Simulation summary

NiCo3 in P4/mmm by PBEsol+DMFT -> calculated band gap Eg 0.00 eV
InAgSeS in R-3m, superlattice with a 2 + 2 repeat by DFT-HSE06 (remark: doubtful) -> calculated band gap Eg 0.58 eV
PbLiNaGeBr6 in R3 by r2SCAN0 -> calculated band gap Eg 4.81 eV
SnPb2MgSe2S2 in Cm, superlattice with a 1 + 1 repeat by DFT-r2SCAN -> calculated band gap Eg 0.62 eV
Al3Ni2 in I4/mmm by DFT-HSE06 -> calculated band gap Eg 0.00 eV
GaAu3Te2Se2 in Cm, superlattice with a 2 + 2 repeat by DFT-HSE06 -> calculated band gap Eg 0.00 eV
CaCoAuSiGe in Imm2, 1 + 1 superlattice by DFT-PBEsol -> calculated band gap Eg 0.00 eV
Ga2CoMgSr in P4/mmm by SOGGA -> calculated band gap Eg 0.00 eV
TaNbN2 in Pmm2, 2 + 2 superlattice by DFT-HSE06 -> calculated band gap Eg 0.00 eV
rock-salt YN in Fm-3m by GW (G0W0@HSE06) -> calculated band gap Eg 1.17 eV; vs experiment: band gap = 1.5 eV
ZrWSe4 in R3m, 1 + 1 superlattice by GFN1-xTB (tight binding) (remark: doubtful: it relaxed to a cell whose proportions differ from the given one's by over 8%) -> calculated band gap Eg 0.00 eV
AlLaTeSe in Pm, superlattice with a 3 + 3 repeat by DFT-HSE06 -> calculated band gap Eg 0.72 eV
PbThS3 in P21/m by DFT-HSE06 -> calculated band gap Eg 1.81 eV
B2 AlIr by DFT-HSE06 -> calculated band gap Eg 0.00 eV
MoMgN2 in P63/mmc by r2SCAN-L -> calculated band gap Eg 0.82 eV
Pb2GaTlKCs in Pm, superlattice with a 2 + 2 repeat by DFT-PBEsol -> calculated band gap Eg 0.00 eV